Q: What does HSE06 on r2SCAN geometries give for an In atom (neighbours O at 2.09, 2.12, 2.12, 2.22, 2.22 and 2.34 Å; nearest metal Ga at 3.13 Å; 4.75 Å from the defect) at an O vacancy (charge +1; the missing O was bonded to 1 In, 1 Ga and 1 Zn; nearest metals Zn at 1.7 Å, Ga at 2.1 Å, In at 2.5 Å, Ga at 3.2 Å and Ga at 3.5 Å) in a-InGaZnO₄ cooled at a rate of 270 × 10¹² K/s (remark: a learned potential made the glass; this form is never the stable one in HSE06)?
A: The s-channel spin population in the atom's projector augmented-wave sphere is 0.002 electrons, the α minus β p-electron population in the atom's PAW sphere is 0.002 electrons and the net spin of d character in the atom's projector augmented-wave sphere is 0.001 electrons.